Within HSE, Al on Ga's site with added H near the interface of amorphous Al2O3 on amorphous InGaZnO4 (2.6 Å into the amorphous InGaZnO4 from interface 2) (remark: one site in one model; shallow levels aren't counted) is found to have a lowest-formation-energy charge state across the whole amorphous InGaZnO₄ band gap of 1 e.